DFT results

Calculations on NbTaCSi in R3m (at 10 GPa) with LDA yield a calculated band gap of 0.0 eV.

Calculations on Y3TaO7 in C2221 with GGA-PBEsol yield a calculated band gap of 3.5 eV.

With GGA-PBEsol, we obtain for FeSb₂ (iron diantimonide) in Pnnm a longest distance from Sb to its first shell of neighbours of 2.550 Å.

With GGA-PBE, we obtain for In₂Zn in I4/mcm (+2.4% uniaxial strain along [001]) a mean transverse strain of -0.637 %.

Calculations on Mn₂K₂F₇ in Imma with r²SCAN yield a largest spin moment on one atom of 4.510 μB.

Calculations on ordered AlP₀.₅As₀.₅ in Pmn2₁ with HSEsol yield a calculated smallest direct gap of 2.311 eV.

With GGA-PBEsol, we obtain for NbTaO₅ in Pm a lattice constant a of 3.841 Å, a lattice constant b of 3.855 Å, a lattice constant c of 6.774 Å, a density of 6.096 g/cm³, a mean distance to the nearest neighbour of 1.922 Å and a β of the conventional cell of 106.0 °.

With PBE+U, we obtain for TlNiPO4 in C2/c a net moment of 0.0 μB per atom.